Computed values

MgGeO2 [R-3m] was studied in PET-OMAD-S (machine-learned potential), where its volume equals 11.2 Å³/atom.

Within MACE-MPA-0 (machine-learned potential), rhombohedral Al4C3 [R-3m] (+1% biaxial strain in the (0001) plane, other dimensions held) is found to have an energy relative to the unstrained cell of 3.100 meV/atom and a mean in-plane stress, positive in tension of 4.126 GPa.